Computed values

Sc4Se5S (C2/m), (100) surface
functional: r2SCAN+rVV10
specific surface energy: 0.52 J m⁻²

ZnAg$_{2}$GeTe$_{4}$(110) surface (I$\bar{4}$2m)
functional: r2SCAN
specific surface energy: 0.32 J m⁻²

Ti2NbMo2 (R-3m), (02-21) surface
functional: r2SCAN
specific surface energy: 2.66 J m⁻²

BaTi2O5 (C2), (001) surface, another cut
functional: r2SCAN
specific surface energy: 1.00 J m⁻²

ZrCu6Si2 (P4/mmm), (111) surface
functional: RPBE
specific surface energy: 1.23 J m⁻²

Cd$_{2}$MgSe$_{2}$S(312) surface (Imm2)
functional: r2SCAN+rVV10
specific surface energy: 0.56 J m⁻²

MnCo$_{2}$Ge(111) surface (P4/mmm)
functional: r2SCAN
specific surface energy: 1.81 J m⁻²

Nb$_{2}$K$_{4}$O$_{7}$(11$\bar{1}$) surface (C2/m)
functional: r2SCAN
specific surface energy: 0.33 J m⁻²

Sc$_{3}$AsTe$_{3}$(310) surface (I4$_{1}$32)
functional: r2SCAN
specific surface energy: 0.49 J m⁻²

Sr3Ga2O6 (R-3), (3-1-21) surface
functional: r2SCAN
remark: may be polar
specific surface energy: 1.03 J m⁻²

Er$_{5}$Ge$_{3}$C(0001) surface (P6$_{3}$/mcm)
functional: r2SCAN
specific surface energy: 1.08 J m⁻²

MoGaGe (P3212), (10-10) surface
functional: r2SCAN
specific surface energy: 1.73 J m⁻²

CuNi$_{4}$La$_{2}$Ge$_{3}$(112) surface (P4mm)
functional: r2SCAN
specific surface energy: 1.25 J m⁻²

Pd$_{2}$LaB$_{2}$C(112) surface (I4/mmm)
functional: r2SCAN
specific surface energy: 1.18 J m⁻²

TiZr$_{4}$HfSi$_{4}$(111) surface (P4/m)
functional: r2SCAN
specific surface energy: 2.11 J m⁻²

Ra4SrZr5O15 (R-3m), (01-18) surface
functional: r2SCAN
specific surface energy: 1.21 J m⁻²